At the r²SCAN level, an O atom (bonded to 3 In and 1 Zn; 3.13 Å from the defect) at an O vacancy (charge 0; the missing O was bonded to 2 In and 1 Ga; nearest metals Ga at 1.1 Å, In at 2.0 Å, In at 3.0 Å, Zn at 3.2 Å and In at 3.6 Å) in a-InGaZnO4 (cooling rate 270 K/ps) (remark: such values missed their lab check; a learned potential made the glass; includes a lasting rearrangement of the glass) shows a quadrupole coupling C_Q of ¹⁷O of -2.78 MHz and a field-gradient asymmetry η of 0.80.